Simulation summary

When Ga3AlO6 (R3) (+2.4% uniaxial strain along [11-20]) is calculated with GGA-PBEsol, the energy relative to the unstrained cell is 4.921 meV/atom and the uniaxial stress, positive in tension is 7.212 GPa.
When SnSiO4 (F222, No. 22) (-2% biaxial strain in the (001) plane) is calculated with rigid-ion Morse (force field), the energy relative to the unstrained cell is 3.255 meV/atom and the mean in-plane stress, positive in tension is -1.438 GPa.
When CaCuAlSb2 (P3m1, No. 156) (+0.75% biaxial strain in the (0001) plane) is calculated with SevenNet-0 (machine-learned potential), the energy relative to the unstrained cell is 0.820 meV/atom and the mean in-plane stress, positive in tension is 0.642 GPa.
When Mg3GaAlO6 (R3m) (+1.5% uniaxial strain along [0001]) is calculated with GGA-PBE, the energy relative to the unstrained cell is 1.594 meV/atom and the uniaxial stress, positive in tension is 3.053 GPa.
We ran DFT-LDA on Zn2SnGeO6 (R3, No. 146) (+2.4% biaxial strain in the (0001) plane, other dimensions held) (remark: doubtful) and found that its energy relative to the unstrained cell is 17.46 meV/atom.
When SrCd2As2 (P-3m1) (-1.2% biaxial strain in the (0001) plane) is calculated with PET-MAD-S 1.6 (machine-learned potential), the energy relative to the unstrained cell is 2.560 meV/atom and the mean in-plane stress, positive in tension is -1.348 GPa.
When Ni3Cu5 (P2/m) (+1.5% biaxial strain in the (010) plane) is calculated with GGA-PBE, the energy relative to the unstrained cell is 3.950 meV/atom and the mean in-plane stress, positive in tension is 3.890 GPa.
We ran PET-OMat-S (machine-learned potential) on Ta5NbC2N4 (Cm, No. 8) (+3% uniaxial strain along [001]) and found that its energy relative to the unstrained cell is 12.45 meV/atom and its uniaxial stress, positive in tension is 11.41 GPa.
When h-BN (P63/mmc) (+1.5% biaxial strain in the (0001) plane) is calculated with rev-vdW-DF2, the energy relative to the unstrained cell is 12.78 meV/atom and the mean in-plane stress, positive in tension is 15.06 GPa.
We ran MACE-MPA-0 (machine-learned potential) on HfZrCN (R3m, No. 160) (-2.4% biaxial strain in the (0001) plane) and found that its energy relative to the unstrained cell is 26.31 meV/atom and its mean in-plane stress, positive in tension is -14.74 GPa.
We ran GGA-PBE on GeSiO4 (Cmmm, No. 65) (+2.4% uniaxial strain along [100], other dimensions held) and found that its energy relative to the unstrained cell is 7.233 meV/atom and its uniaxial stress, positive in tension is 10.93 GPa.
When CoPtCu (P3m1) (+0.8% biaxial strain in the (0001) plane) is calculated with EAM (force field), the energy relative to the unstrained cell is 1.501 meV/atom and the mean in-plane stress, positive in tension is 2.391 GPa.
We ran DFT-LDA on TaNbN2 (Imm2, No. 44) (+3% biaxial strain in the (001) plane, other dimensions held) and found that its energy relative to the unstrained cell is 52.94 meV/atom and its mean in-plane stress, positive in tension is 25.18 GPa.
When OsRuB4 (Pmm2) (+2% biaxial strain in the (001) plane) is calculated with MACE-MPA-0 (machine-learned potential), the energy relative to the unstrained cell is 11.81 meV/atom and the mean in-plane stress, positive in tension is 9.953 GPa.
We ran PET-MAD-S 1.6 (machine-learned potential) on SiGe (Pmna, No. 53) (-3% biaxial strain in the (001) plane, other dimensions held) and found that its energy relative to the unstrained cell is 22.99 meV/atom and its mean in-plane stress, positive in tension is -6.174 GPa.
When monoclinic AlNbO4 (C2/m) (-4.5% biaxial strain in the (001) plane, other dimensions held) is calculated with GGA-PBE, the energy relative to the unstrained cell is 73.06 meV/atom and the mean in-plane stress, positive in tension is -23.84 GPa.